We ran r2SCAN on intermetallic Ti2MoIr [Fm-3m] and found that its density is 10.59 g/cm3, its energy above the convex hull of competing phases is -30 meV atom⁻¹, its atomisation energy per atom is 6.19 eV/atom and its DOS at E_F is 0.94 per eV per atom.

We ran r2SCAN on sodium cerate (Na2CeO3) [C2/c] and found that its density is 4.55 g/cm3, its energy above the convex hull of competing phases is -75 meV atom⁻¹ and its atomisation energy per atom is 5.11 eV/atom.

We ran r2SCAN on the tantalum tungsten boride TaWB [Cmcm] and found that its density is 16.22 g/cm3, its energy above the convex hull of competing phases is 21 meV atom⁻¹, its atomisation energy per atom is 7.96 eV/atom and its DOS at E_F is 0.29 per eV per atom.

When the barium zinc molybdenum fluoride BaZnMoF7 [P21/c] is calculated with r2SCAN, the density is 5.18 g/cm3, the energy above the convex hull of competing phases is 0 meV atom⁻¹ and the atomisation energy per atom is 4.63 eV/atom.

We ran r2SCAN on ScNi4P3 [P4/mmm] and found that its density is 6.21 g/cm3, its energy above the convex hull of competing phases is 22 meV atom⁻¹, its atomisation energy per atom is 4.93 eV/atom and its DOS at E_F is 0.55 per eV per atom.

We ran r2SCAN on the hafnium zirconium nitride HfZr2N3 [P-3m1] and found that its density is 9.36 g/cm3, its energy above the convex hull of competing phases is 40 meV atom⁻¹, its atomisation energy per atom is 7.28 eV/atom and its DOS at E_F is 0.32 per eV per atom.

When Sb3Te2 [P-3m1] is calculated with vdW-DF3-opt2, the density is 6.44 g/cm3, the energy above the convex hull of competing phases is 4 meV atom⁻¹ and the DOS at E_F is 0.03 per eV per atom.

We ran r2SCAN on the lanthanum silicide La3Si4 [Immm] and found that its density is 5.23 g/cm3, its energy above the convex hull of competing phases is -6 meV atom⁻¹, its atomisation energy per atom is 5.13 eV/atom and its DOS at E_F is 0.53 per eV per atom.